Calculated properties

We ran DD-r²SCAN on a pair made of B on the Si site and C on the N site (B_Si–C_N) in β-Si3N4 (in its lowest form at each charge) (remark: the supercell may bias an open shell's anisotropy; not checked against measurements) and found that its strain derivative of the defect formation energy, dE_f/dε, for biaxial tension in the (001) plane, q = +1, E_F at the VBM is -215 meV/%, its dE_f/dε for uniaxial stress ∥ [100] (ε > 0 in tension, q = +1, E_F = E_VBM, min. over orientations) is -85 meV/% and its maximum strain derivative of the defect formation energy over orientations, uniaxial tension along [100], charge state +1, Fermi level at the VBM is -23 meV/%.

When Cu on the In site (Cu_In) in bixbyite In2O3 in Ia-3 (in its lowest form at each charge) is calculated with DD-r²SCAN (remark: the supercell may bias an open shell's anisotropy; not checked against measurements), the minimum dE_f/dε over defect orientations for biaxial tensile strain in the (001) plane, q = -1, E_F at the VBM is 18 meV/%, the (dE_f/dε_∥)_max over orientations, (001) biaxial strain, tension positive, q = -1, E_F = E_VBM is 47 meV/%, the dE_f/dε for uniaxial stress ∥ [110] (ε > 0 in tension, q = -1, E_F = E_VBM, min. over orientations) is -24 meV/% and the maximum strain derivative of the defect formation energy over orientations, uniaxial tension along [110], charge state -1, Fermi level at the VBM is 56 meV/%.

When a pair made of B on the Mg site and B on the Mg site (B_Mg–B_Mg) in MgO (in its lowest form at each charge) is calculated with HSE06 (remark: the supercell may bias an open shell's anisotropy; not checked against measurements), the minimum dE_f/dε over defect orientations for biaxial tensile strain in the (001) plane, q = -1, E_F at the VBM is -258 meV/%, the (dE_f/dε_∥)_max over orientations, (001) biaxial strain, tension positive, q = -1, E_F = E_VBM is 54 meV/%, the dE_f/dε for uniaxial stress ∥ [110] (ε > 0 in tension, q = -1, E_F = E_VBM, min. over orientations) is -124 meV/% and the maximum strain derivative of the defect formation energy over orientations, uniaxial tension along [110], charge state -1, Fermi level at the VBM is 116 meV/%.

We ran DD-r²SCAN on F on O's site next to a vacancy of Ge in α-quartz GeO2 in P3121 (in its lowest form at each charge) (remark: the supercell may bias an open shell's anisotropy; not checked against measurements) and found that its strain derivative of the formation energy in charge state 0 under tensile biaxial strain in the (001) plane is 86 meV/%, its minimum ∂E_form/∂ε over orientations, uniaxial tension along [100] with lateral relaxation, charge state 0 is -21 meV/% and its rate of change of the formation energy with uniaxial-stress tensile strain along [100], q = 0, highest value over orientations is 121 meV/%.